Simulation summary

trigonal RbCd(SO4)2 (P-3) was studied in r²SCAN, where its mean Rb Bader volume equals 26.6 Å³, its mean Cd Bader volume equals 13.9 Å³, its mean S Bader volume equals 3.6 Å³ and its mean O Bader volume equals 16.5 Å³.

Within r2SCAN+rVV10, NaEuHgSb (F-43m) is found to have a valence-band effective DOS at room temperature of 1.6e+20 per cm³, a separation of the two highest valence bands in the VBM spin channel of 0.26 eV and a separation of the valence-band edges of the two spin channels of 0.62 eV.

Within r²SCAN, orthorhombic Sr2PuO4 (Pbam) is found to have an electron density-of-states effective mass of 21 m0, an electron effective density of states (Nc) at room temperature of 2.3e+21 per cm³, a separation between the lowest conduction band and the next one of the same spin of 0.00 eV, a hole effective mass mp* of 19 m0, a hole density-of-states effective mass of 15 m0 and a valence-band effective DOS at room temperature of 1.4e+21 per cm³.

Within r2SCAN+U+rVV10, trigonal TlSnVCl6 (P312) is found to have a distance to the convex hull of 85 meV per atom, a density of 3.67 g/cm^3 and an energy of formation including the spin-orbit interaction of -1.240 eV/atom.

monoclinic MgAg2Ga2 (C2/m) was studied in r²SCAN, where its absorptive part of the interband relative permittivity at 0.5 eV equals 100, its absorptive part of the interband relative permittivity at 0.75 eV equals 63, its absorptive part of the interband relative permittivity at 1 eV equals 46, its absorptive part of the interband relative permittivity at 1.25 eV equals 37, its absorptive part of the interband relative permittivity at 1.5 eV equals 27 and its absorptive part of the interband relative permittivity at 2 eV equals 20.

EuBi2 (I41/amd) was studied in r2SCAN+rVV10, where its calculated fundamental gap including spin–orbit effects equals 0.00 eV.

orthorhombic TeSe (Cmcm) was studied in r2SCAN+rVV10, where its absorptive part of the interband relative permittivity at 0.5 eV equals 160, its absorptive part of the interband relative permittivity at 0.75 eV equals 124, its absorptive part of the interband relative permittivity at 1 eV equals 55, its absorptive part of the interband relative permittivity at 1.25 eV equals 27, its absorptive part of the interband relative permittivity at 1.5 eV equals 15 and its absorptive part of the interband relative permittivity at 2 eV equals 6.5.

Within r2SCAN+rVV10, CdInSbSe (R3m) is found to have an ab-plane effective electron mass of 0.042 m0 and an electron mass parallel to the c-axis of 0.076 m0.

Within r²SCAN, orthorhombic KLiTiO3 (Cmcm) is found to have a shortest Ti–O bond length of 1.75 angstrom, a shortest Li–O bond length of 2.02 angstrom and a shortest K–O bond length of 2.73 angstrom.

monoclinic Ti6As2O (C2/m) was studied in r²SCAN, where its elastic constant C11 equals 249 GPa, its elastic constant C12 equals 107 GPa, its elastic constant C13 equals 107 GPa, its elastic constant C22 equals 234 GPa, its elastic constant C23 equals 123 GPa and its elastic constant C33 equals 269 GPa.

Within r²SCAN, orthorhombic Sc4BiSe2 (Cmcm) is found to have a bulk modulus B0 of 78 GPa.

rhombohedral Mg3Pd3In (R-3m) was studied in r²SCAN, where its average QTAIM charge of Mg equals 1.55 e, its average QTAIM charge of Pd equals -1.61 e and its average QTAIM charge of In equals 0.20 e.